Computed values

crystal; symmetry; system; method; remark; result
Ca5Mg; P-62m, No. 189; neutral calcium vacancy (next to 10 Ca and 2 Mg), 36-atom supercell, Mg-rich conditions; DFT-HSE06; doubtful: it includes the strain energy of another functional's geometry; formation energy E_f 0.93 eV
(010) K2TlBr3 surface; Immm, No. 71; film thickness 16.3 Å; DFT-PBEsol; -; specific surface energy 0.11 J/m^2
LaCuAlSi2; I-4m2, No. 119; neutral lanthanum antisite on the aluminum site, 25-atom host supercell; DFT (LDA); -; DOS within ~0.4 eV of E_F 0.389 states/eV per atom
(11-20) AgAl7 surface; R-3m, No. 166; film thickness 4.3 Å; DFT-r2SCAN; -; calculated band-gap energy 0.00 eV
(001) Fe3N2 surface; Pnma, No. 62; film thickness 5.5 Å; DFT-HSE06; -; calculated band-gap energy 0.00 eV
(10-10) Ca3PdAl3Ge2 surface; P-62m, No. 189; film thickness 12.0 Å; DFT-PBEsol; -; work function φ 3.03 eV
Ba2RuFeO6; Fm-3m; -; vdW-DF-C09; not the ground state; "DOS within ~0.4 eV of E_F 0.571 states/eV per atom; spin polarization near the Fermi level 40.94 %; largest single-site spin moment (m_max) 3.522 μB"
(0001) Fe4CoGa2 surface; R-3m, No. 166; film thickness 5.8 Å; DFT (LDA); -; "DOS within ~0.2 eV of E_F 1.070 states/eV per atom; spin polarization near the Fermi level -66.78 %; largest single-site spin moment (m_max) 2.479 μB"
Y2CoAl; P4/mmm, No. 123; tin dopant on an aluminum site, 1/8 substitution; MACE-MPA-0 (machine-learned potential); -; substitution energy -0.39 eV
Cd8SO4SeTe2; Pm, No. 6; -; DFT-PBEsol; -; mean atomic volume 22.0 Å³ per atom
(11-20) AlBNP surface; P3m1, No. 156; film thickness 7.9 Å; BEEF-vdW; -; ionization potential 5.47 eV
Hf3ZrS4Se4; P2/m, No. 10; -; r2SCAN+D3(BJ); -; "cell parameter a 6.409 Å; lattice parameter b 3.700 Å; lattice parameter c 12.18 Å"
(10-10) PbAl2ZrO6 surface; P-3m1, No. 164; film thickness 6.0 Å; DFT-PBEsol; -; ionization potential 5.21 eV
Hf2S3Se; P21/m; sheet, 1 layer; HISS; -; EA 4.95 eV
Sc2Se3; C2/c, No. 15; neutral selenium vacancy (site 2 of 2), 30-atom host supercell; DFT (LDA); doubtful: the moment doesn't fit the electron count, so bands are partly filled on this k-mesh; "cell spin magnetic moment 0.892 μB; largest single-site spin moment (m_max) 0.245 μB"
(110) Nb4Mo surface; I4/m, No. 87; film thickness 20.6 Å; DFT-r2SCAN; -; DOS within ~0.2 eV of E_F 1.063 states/eV per atom
(110) Fe3Pt2Ni surface; P4/mmm, No. 123; film thickness 3.7 Å; HISS; -; calculated band-gap energy 0.00 eV
Na2AgTlF6; R3, No. 146; -; DFT-HSE06; -; calculated E_LUMO − E_HOMO 2.701 eV
(100) Zr4IrGa surface; I422, No. 97; film thickness 13.2 Å; DFT-r2SCAN; -; DOS within ~0.2 eV of E_F 0.971 states/eV per atom
LiTiP2O7; P2_1, No. 4; arsenic dopant on a phosphorus site (site 2 of 2), 1/8 substitution; vdW-DF-C09; doubtful: it includes the strain energy of another functional's geometry; substitution energy 2.14 eV
CsNa2CuS2; I4/mmm, No. 139; -; SevenNet-0 (machine-learned potential); -; lowest zone-center optical phonon frequency (negative if imaginary) 34.55 cm⁻¹
(100) Ag8Ge surface; I4/mmm, No. 139; film thickness 12.9 Å; DFT-PBEsol; -; work function φ 4.27 eV
(110) Pt2Ni5Ga2 surface; C2/m, No. 12; film thickness 13.5 Å; BEEF-vdW; -; DOS within ~0.2 eV of E_F 1.263 states/eV per atom
K2CdN12; C2/m, No. 12; neutral potassium vacancy, 45-atom supercell, referenced to the pure elements; SevenNet-l3i5 (machine-learned potential); -; formation energy E_f 3.16 eV
Cu2O; Pn-3m, No. 224; bismuth dopant on a copper site, 1/16 substitution; PBEsol+SOC; -; "cell spin magnetic moment 0.003 μB; largest single-site spin moment (m_max) 0.001 μB"
Ba2PtZn3Ga4; P-4m2, No. 115; neutral native barium interstitial, 30-atom host supercell; DFT-PBEsol; -; DOS within ~0.4 eV of E_F 0.495 states/eV per atom
Ti6Ge2Si; P31m, No. 157; neutral titanium antisite on the germanium site, 54-atom supercell, referenced to the pure elements; DFT-PBEsol; -; formation energy E_f 3.22 eV
MnFe3PtNi3; Imm2; (100) surface, 8.9 Å film; HISS; -; work function φ 4.13 eV
YScCu2O2TeSe; Imm2; -; DFT-PBEsol; -; conduction-band effective mass 1.27 m₀
Fe4CoPt3; I4/mmm, No. 139; -; EAM (force field); without LO-TO splitting; ω_max(Γ) 261 cm⁻¹
(11-20) RbAu3Si surface; R3m, No. 160; film thickness 6.8 Å; TASK; -; EA 3.04 eV
K2CuPbN6O12; Fmmm; neutral O vacancy, 44-atom cell; DFT-r2SCAN; doubtful: this method may have relaxed the cell to another structure than the given one; "DOS within ~0.4 eV of E_F 0.077 states/eV per atom; largest single-site spin moment (m_max) 0.537 μB"